Calculated properties

Q: What does PBEsol give for a neutral interstitial N atom (N_i) in Ir3Ni4 [I4/mmm, #139] (35-atom cell)?
A: The D(E) averaged from about 0.4 eV below to about 0.4 eV above EF is 1.412 states/eV per atom.

Task: estimate the r2SCAN result for substitutional Zn on the Co site (Zn_Co) in NbRhCo4 [F-43m, #216] (1 in 16).
Answer: D(E) averaged from about 0.4 eV below to about 0.4 eV above EF 0.936 states/eV per atom, spin polarisation near the Fermi level -56.35 %, cell spin magnetic moment 26.31 μB and highest spin magnetic moment among all atomic sites 1.921 μB

Task: estimate the r2SCAN result for a neutral Ti vacancy (Vac_Ti) in Ti2V2W3 [R-3m, #166] (28-atom cell).
Answer: D(E) averaged from about 0.4 eV below to about 0.4 eV above EF 1.177 states/eV per atom

Task: estimate the r2SCAN result for Pd12CuSn3 [P4/mmm, #123].
Answer: D(E) averaged from about 0.4 eV below to about 0.4 eV above EF 0.650 states/eV per atom

Task: estimate the PBEsol result for substitutional C on the B site (C_B) in ReB2-type tungsten diboride (1 in 16).
Answer: D(E) averaged from about 0.4 eV below to about 0.4 eV above EF 0.159 states/eV per atom

Task: estimate the r2SCAN result for substitutional As on the Ga site (As_Ga) in Mo2GaC MAX phase [P63/mmc, #194] (1 in 8).
Answer: D(E) averaged from about 0.4 eV below to about 0.4 eV above EF 0.520 states/eV per atom

Task: estimate the r2SCAN+rVV10 result for substitutional Ir on the Zr site (Ir_Zr) in AlB2-type zirconium diboride (1 in 8).
Answer: D(E) averaged from about 0.4 eV below to about 0.4 eV above EF 0.215 states/eV per atom

Task: estimate the HSE06 result for a neutral C vacancy (V_C) in Zr3AlC [Cmcm, #63] (30-atom cell).
Answer: D(E) averaged from about 0.4 eV below to about 0.4 eV above EF 0.531 states/eV per atom

Task: estimate the HSE06 result for a neutral P interstitial (P_i) in InB4P5 [Cm, #8] (30-atom cell).
Answer: D(E) averaged from about 0.4 eV below to about 0.4 eV above EF 0.054 states/eV per atom

Task: estimate the PBEsol+SOC result for ordered K0.5Rb0.5Co2Se2 [Cmmm, #65].
Answer: D(E) averaged from about 0.4 eV below to about 0.4 eV above EF 0.862 states/eV per atom, highest spin magnetic moment among all atomic sites 0.753 μB, maximum absolute site-resolved orbital moment m_orb 0.018 μB and ΔE_mix vs. I4/mmm RbCo2Se2 and I4/mmm KCo2Se2 2.096 meV per atom

Task: estimate the PBEsol result for a neutral H interstitial in RuRh2Al3 [P4/mmm] (24-atom cell).
Answer: D(E) averaged from about 0.4 eV below to about 0.4 eV above EF 0.243 states/eV per atom

Task: estimate the TM result for a neutral Np interstitial (Np_i) in NpAs2 (neptunium diarsenide) [P4/nmm, #129] (24-atom cell).
Answer: D(E) averaged from about 0.4 eV below to about 0.4 eV above EF 1.245 states/eV per atom, spin polarisation near the Fermi level 51.51 % and highest spin magnetic moment among all atomic sites 3.209 μB